Calculated properties

| formula | symmetry | case | functional | remark | result |
|---|---|---|---|---|---|
| m-HfO2 | - | Sc–Ti defect pair (Sc(Hf)–Ti(Hf)), charge 0, spin 1/2, about C1 symmetry, nucleus: Ti with 7 O at 1.82 to 2.36 Å, part of the defect, 4.23 Å from the atom with the most spin | DD-PBE0 on HSE06 geometries | not checked against measurements; a lower, rearranged state exists | ⁴⁷Ti quadrupolar coupling constant 18.2 MHz |
| clean Cu(111) | - | band of the skeletal bend at C bonded to Mo and O (mixed with the skeletal bend at Mo bonded to five C and four Cu; the 3rd highest in wavenumber of 3 such; 3 modes per cell) at the reacting site after the step Mo(CO)6 → Mo(CO)5* + CO*, 0.9 nm² cell | rev-vdW-DF2 | not checked against measurements; the product may have lower forms | out-of-plane IR intensity per cell 0.0 km/mol |
| β-Si3N4(0001) with 6.0 NH2 and 6.0 NH per nm² | - | band of the symmetric N-H stretch of NH2 bonded to Hf (the higher in wavenumber of 2 such; one mode per cell) at the reacting site before the step N-HfCl(NH2)2* + NH3 → N-Hf(NH2)3* + HCl (earlier: HfCl4 binds at N-H and loses Cl as HCl, then NH3 replaces the grafted group's Cl with NH2, releasing HCl (twice)), 1.5 nm² cell | DFT-PBEsol | not checked against measurements; rough, from few k-points | in-plane infrared intensity Ix + Iy per cell 19 km/mol |
| vacant N site near the interface of Si3N4 on both polar faces of GaN | - | 1.4 Å into the amorphous Si3N4 from interface 2, the N face, (000-1), of GaN against Si3N4 | TASK | one site in one model; the same calculation in HSE06 missed its lab check | defect transition level (+1/-1) above EV of GaN 2.34 eV |
| H3PO4-induced scission of the Si–O linkage of Si(OH)3-OH in the aqueous phase | - | no further explicit waters, etchant at 1 mol/L, an alternative to the lowest path found, associative path | PBE0-D3(BJ)/SMD//B3LYP-D4 | this method missed its lab check | ΔG‡ at 25 °C (maximum rise in G from the reactants or any prior minimum) 56.2 kJ/mol |
| rhombohedral ZnInGaO4 | R3m | B substituting for Ga, ordered model, charge +2, B relaxed off the site, no free-carrier scattering, 1e20 defects/cm³ | HSE06 (partly with r²SCAN force constants) + T-matrix and Boltzmann transport | the same calculation in r2SCAN missed its lab check on dopants that give free carriers; the defect's scattering is probably a little low; the real, disordered material conducts heat much less well | mean defect-induced phonon scattering rate at 2 THz 52 ns⁻¹ |
| product complex of the gas-phase ligand exchange Rh(acac)(cod) + BCl3 → Rh(cod)Cl + BCl2OC(CH3)(CHC(CH3)(O)) | - | singlet; acac: acetylacetonate, cod: 1,5-cyclooctadiene | r²SCAN-D4//ωB97X-D3(BJ) | not checked against measurements | enthalpy at 298 K with respect to the infinitely separated reactants -135.4 kJ/mol |
| Nb2O5 (amorphous) | - | reaction Nb-O + H2S → Nb-SH + H-O of one molecule with one Nb-O bond, at one 1.86 Å bond picked as typical, with the attacked Nb bonded to 6 O, and the leaving O to 2 Nb at an angle of 145° to the bond | PBE0-D3(BJ) on r²SCAN+rVV10 geometries | a learned potential made the glass | theoretical band gap at Γ of the host cell before the molecule is added 5.09 eV |